Calculated properties

| Crystal | Functional | Shortest distance across [Å] | Interface dipole [eV] |
|---|---|---|---|
| trigonal silver subfluoride (01-11) on top of monoclinic zinc pyrovanadate (110) | r2SCAN+rVV10 | 2.02 | -0.79 |
| D019 trititanium aluminide (10-10) on top of tetragonal lanthanum copper oxyselenide (100) | r2SCAN+rVV10 | 1.94 | 0.75 |
| P-3m1 PtTe2(0001) on P42/mnm MgF2(101) | r2SCAN+rVV10 | 3.04 | -0.29 |
| P63/mmc Zr(10-11) on I41/amd HfSiO4(100) | r2SCAN+rVV10 | 2.29 | 0.07 |
| P63/mmc Ru(10-10) on R-3m CuFeO2(11-20) | r2SCAN+rVV10 | 2.10 | 0.48 |
| Fm-3m TbAs(100) on Fd-3m ZnGa2O4(100) | r2SCAN+rVV10 | 2.15 | -2.10 |
| I4/mcm Mo5Si3(110) on Pbcn AlTaO4(010) | r2SCAN+rVV10 | 1.93 | 1.27 |
| Pm-3m ThTe(111) on P63/mmc InSe(0001) | r2SCAN+rVV10 | 2.84 | -2.54 |